Simulation summary

Formula & Space group & Method & Result \\
\hline
Sr$_{3}$Mg$_{7}$Pt$_{4}$ & C2/m, #12 & DFT-r2SCAN & nearest neighbours (Mg–Pt) 2.67 Å; nearest neighbours (Sr–Pt) 3.15 Å \\
Rb$_{2}$HgPdI$_{6}$ & I4/mmm, #139 & r²SCAN+rVV10 & nearest neighbours (Pd–I) 2.65 Å; nearest neighbours (Hg–I) 2.69 Å; nearest neighbours (Rb–I) 4.13 Å \\
Sc$_{5}$Hf & C2/m, #12 & DFT-r2SCAN & nearest neighbours (Sc–Sc) 3.19 Å; nearest neighbours (Sc–Hf) 3.25 Å \\
Ca2PdAlO6 & P21/c & DFT-r2SCAN & nearest neighbours (Al–O) 1.89 Å; nearest neighbours (Pd–O) 1.97 Å; nearest neighbours (Ca–O) 2.30 Å \\
C4H10Co2Cs2O12P4 & P21/c & r²SCAN+rVV10 & nearest neighbours (H–C) 1.09 Å; nearest neighbours (H–O) 1.09 Å; nearest neighbours (P–O) 1.53 Å; nearest neighbours (Co–O) 1.93 Å; nearest neighbours (Cs–O) 2.99 Å \\
CaPdBi$_{2}$ & P4/nmm, #129 & r²SCAN+rVV10 & nearest neighbours (Pd–Bi) 2.78 Å; nearest neighbours (Ca–Pd) 3.23 Å; nearest neighbours (Bi–Bi) 3.28 Å \\
Mg$_{3}$AuAl$_{3}$Ge$_{2}$ & P$\bar{6}$2m, #189 & DFT-r2SCAN & nearest neighbours (Al–Ge) 2.58 Å; nearest neighbours (Au–Al) 2.64 Å; nearest neighbours (Mg–Au) 2.75 Å \\
RbLiPuS$_{3}$ & P2$_{1}$/m, #11 & r²SCAN+rVV10 & nearest neighbours (Li–S) 2.41 Å; nearest neighbours (Pu–S) 2.60 Å; nearest neighbours (Rb–S) 3.40 Å \\
Fe$_{7}$Al$_{3}$H$_{2}$ & Cmmm, #65 & DFT-r2SCAN & nearest neighbours (Fe–H) 1.84 Å; nearest neighbours (Fe–Al) 2.59 Å \\
Mg$_{2}$HfRh$_{3}$ & P$\bar{3}$m1, #164 & DFT-r2SCAN & nearest neighbours (Mg–Rh) 2.67 Å; nearest neighbours (Hf–Rh) 2.71 Å \\
CuScSnTe$_{3}$ & P2$_{1}$/m, #11 & r²SCAN+rVV10 & nearest neighbours (Cu–Te) 2.64 Å; nearest neighbours (Sc–Te) 2.87 Å; nearest neighbours (Sn–Te) 3.20 Å \\
PdZr$_{2}$Te$_{4}$ & C2/m, #12 & r²SCAN+rVV10 & nearest neighbours (Pd–Te) 2.81 Å; nearest neighbours (Zr–Te) 2.89 Å \\
Sr3AgBi3 & C2/m & r²SCAN+rVV10 & nearest neighbours (Ag–Bi) 2.87 Å; nearest neighbours (Bi–Bi) 3.21 Å; nearest neighbours (Sr–Bi) 3.31 Å; nearest neighbours (Sr–Ag) 3.32 Å \\
CaPd$_{6}$Bi$_{4}$ & P$\bar{6}$m2, #187 & DFT-r2SCAN & nearest neighbours (Pd–Bi) 2.69 Å; nearest neighbours (Ca–Bi) 3.35 Å \\
MnTa$_{3}$Se$_{8}$ & Imm2, #44 & r²SCAN+rVV10 & nearest neighbours (Mn–Se) 2.49 Å; nearest neighbours (Ta–Se) 2.55 Å \\
LaRuAl5 & P4/mmm & DFT-r2SCAN & nearest neighbours (Ru–Al) 2.55 Å; nearest neighbours (La–Al) 3.09 Å \\